DFT results

In3Ga5P2As6 (space group P1, no. 1), Zn substitutional on In (Zn(In)) (site 3 of 3), sublattice concentration 1/6
functional: LDA
remark: doubtful: it includes the strain energy of another functional's geometry
energy of substitution: 0.23 eV

Mg3Bi2, (0001)-oriented film, with a thickness of about 14 Å
functional: HSE12s
calculated direct band gap: 0.697 eV

CdGaSbS (space group R3m, no. 160)
functional: HSE06
calculated largest gap near EF: 0.875 eV
calculated highest occupied to lowest unoccupied eigenvalue gap: 0.875 eV

Ba2CrNbO6 (space group Fm-3m, no. 225), Sc substitutional on Cr (Sc(Cr)), sublattice concentration 1/4
functional: r2SCAN
remark: not the ground state
a-axis length: 8.102 angstrom
mean distance between the dopant and its 6 nearest neighbours: 2.082 angstrom
volumetric strain based on volume per atom: 1.819 %

BiSbSe3 (space group Pmn21), sheet, 1 layer
functional: HSE06+D3(BJ)
remark: doubtful: it includes the strain energy of another functional's geometry
formation enthalpy: -0.15 eV per atom

Ba2Sr4N3H3 (space group C2/m)
functional: PET-OMAD-S (machine-learned potential)
V/N: 20.1 Å³ per atom

Ti2V3C4 (space group C2/m, no. 12)
functional: PBEsol
Debye temperature from elastic wave velocities: 832.4 K

CaLa2In9 (space group P4/mmm, no. 123), neutral vacancy on the In sublattice (V(In)) (site 2 of 4), 24-atom simulation cell, with respect to the elemental phases
functional: HSE06
remark: doubtful: it includes the strain energy of another functional's geometry
formation enthalpy: 1.46 eV

Ca2ZnO3 (space group Cmc21, no. 36), (110) surface plane, 11.2 Å thin film
functional: EV93
remark: doubtful: the cells may differ in a second way, such as a distortion that only some of them made, so their differences needn't come from the stated change
calculated direct band gap: 1.439 eV

Ni2AuSn (space group I4/mmm, no. 139)
functional: r2SCAN
average DOS within approximately ±0.4 eV of the Fermi level: 0.541 states/eV per atom

TaPd (space group P4/nmm, no. 129), (100) surface plane, 4.9 Å thin film
functional: MS1
remark: doubtful: it includes the strain energy of another functional's geometry
γ_surf: 2.60 J/m²

KScTi2O6 (space group C2/c, no. 15)
functional: LDA
calculated largest gap near EF: 3.281 eV
calculated highest occupied to lowest unoccupied eigenvalue gap: 3.281 eV

Sc4Pt3Ag (space group R-3m, no. 166), neutral vacancy on the Pt sublattice (V(Pt)) (14-fold site), 32-atom simulation cell, with respect to the elemental phases
functional: PBEsol
formation enthalpy: 2.71 eV

IrCo (space group Pnma, no. 62), (100) surface plane, 9.1 Å thin film
functional: PBEsol
average DOS within approximately ±0.2 eV of the Fermi level: 1.567 states/eV per atom
spin polarisation near the Fermi level: -23.23 %
maximum local spin moment: 1.454 μB

MoSi2-type Ti2Pd (space group I4/mmm, no. 139), Sc substitutional on Ti (Sc(Ti)), sublattice concentration 1/18
functional: r2SCAN+SOC
average DOS within approximately ±0.4 eV of the Fermi level: 0.705 states/eV per atom

Pd7ZnSb2As2 (space group C2/m, no. 12), Ga substitutional on Zn (Ga(Zn)), sublattice concentration 1/4
functional: HSE06
energy of substitution: -0.82 eV

Hf4Mn2FeCo5 (space group C2/m, no. 12)
functional: MACE-MPA-0 (machine-learned potential)
formation enthalpy: -0.37 eV per atom

Ga2Al2B3P7 (space group Cm, no. 8)
functional: r2SCAN
calculated largest gap near EF: 0.837 eV
calculated highest occupied to lowest unoccupied eigenvalue gap: 0.837 eV

TaFe (space group Pm-3m, no. 221), (110) surface plane, 6.4 Å thin film
functional: r2SCAN
remark: doubtful
WF: 4.49 eV

Mg2Ge (space group P-62m, no. 189), (10-10) surface plane, 6.2 Å thin film
functional: MS-B86bl
remark: doubtful
average DOS within approximately ±0.2 eV of the Fermi level: 0.585 states/eV per atom

orthorhombic BeSiN2, Nb substitutional on Si (Nb(Si)), sublattice concentration 1/8
functional: optB88-vdW
M_tot per cell: 1 μB
maximum local spin moment: 0.738 μB

perovskite YRuO3, (100) surface plane, 11.6 Å thin film
functional: HSE06
maximum local spin moment: 0.687 μB

Hf5Rh4Cu (space group P4/mmm, no. 123)
functional: PBEsol
average DOS within approximately ±0.2 eV of the Fermi level: 0.777 states/eV per atom

ReB2-type RuB2, (10-10) surface plane, 10.0 Å thin film
functional: LDA
WF: 5.25 eV